{"formula": "Mg2TlCs2F7", "sg": "I4/mmm, tetragonal", "xc": "r²SCAN shifted to the HSE06 gap", "lowest photon energy with direct absorption coefficient α_dir ≥ 1 μm⁻¹ [eV]": 6.05, "theoretical energy difference ΔE (absorption onset minus band gap) [eV]": 0.03, "lowest photon energy with direct absorption coefficient α_dir ≥ 10 μm⁻¹ [eV]": 6.07, "589 nm absorption coefficient due to k-conserving transitions [per μm]": 0.00, "ideal PCE at 0.5 μm absorber thickness (direct transitions only) [%]": 0.0}
{"formula": "ZnAuCa", "sg": "Imm2, orthorhombic", "xc": "r²SCAN", "DOS at EF [per eV per atom]": 0.50}